Computed values

compound; system; functional; remark; result
amorphous InGaZnO4 of low density (5.24 g/cm³); Ga atom (bonded to 4 O at 1.81 to 1.89 Å), defect-free, quenched sample 6; r2SCAN with semicore states; "such values missed their lab check; a learned potential made the glass"; quadrupole coupling C_Q of ⁷¹Ga 14.4 MHz
a-Ga₂O₃; Ga atom (bonded to 5 O at 1.90 to 2.11 Å), defect-free quenched configuration #4; DFT-r2SCAN; "such values missed their lab check; a learned potential made the glass; the sign means little, as η is near 1"; "quadrupole coupling C_Q of ⁷¹Ga -19.3 MHz; field-gradient asymmetry η 1"